Task: estimate the SevenNet-0 (machine-learned potential) result for Sr incorporated on the Ca sublattice in CaPd<sub>4</sub>Bi<sub>2</sub> intermetallic (space group P4<sub>2</sub>/mnm) (1 out of 4).
Answer: substitution energy -0.08 eV

Q: What does DFT-LDA give for Cd substituting for Al (4-fold site) in MgInAlO4 (space group Cm) (1 in 4) (remark: doubtful: it includes the strain energy of another functional's geometry)?
A: The substitution energy is 5.72 eV.

Q: What does HSE give for In incorporated on the Pd sublattice (next to 4 Pd, 3 Zn and 4 Zr) in Zr<sub>2</sub>Pd<sub>4</sub>ZnAl intermetallic (space group P-3m1) (1 out of 16)?
A: The substitution energy is 1.04 eV.

Q: What does PET-OMat-S (machine-learned potential) give for Pt substituting for W (12-fold site) in W (space group Pm-3n) (1 in 32)?
A: The substitution energy is -0.47 eV.